We ran HSE06 on Lu3SeI7 [P3m1] and found that its theoretical minimum direct band gap is 3.41 eV.